Calculated properties

formula & space group & case & theory & result & measured \\
\hline
CoTa2O6 & P42/mnm & - & DFT (PBEsol) & lattice parameter a 4.753 Å; lattice constant c 9.003 Å; calculated density 8.438 g/cm³; average nearest-neighbor distance 1.990 Å; minimum first-shell distance around O 1.972 Å; longest O–X distance (X = first-shell neighbor) 2.078 Å & a = 4.74, c = 9.18 Å (tetragonal, FeTa2O6 type) \\
HfZrW2P4 & Pmm2 & -1.5% biaxial strain in the (010) plane & DFT (r2SCAN) & lattice parameter a 3.223 Å; lattice constant b 3.445 Å; lattice constant c 11.44 Å; calculated density 9.956 g/cm³; average nearest-neighbor distance 2.490 Å; minimum first-shell distance around W 2.424 Å & - \\
In1 O2 Ta1 & R-3m, #166 & P = 15 GPa & DFT (PBEsol) & lattice parameter a 2.865 Å; lattice constant c 20.84 Å; calculated density 11.02 g/cm³; average nearest-neighbor distance 2.260 Å; minimum first-shell distance around In 2.735 Å; longest In–X distance (X = first-shell neighbor) 2.865 Å & - \\
cadmium metastannate & R32, #155 & - & DFT (PBEsol) & lattice parameter a 5.581 Å; lattice constant c 14.42 Å; calculated density 7.151 g/cm³; average nearest-neighbor distance 2.115 Å; minimum distance from Sn to any other atom 2.071 Å & CdSnO3 (perovskite type, Pnma): density = 7.615 g/cm³ (X-ray cell volume) \\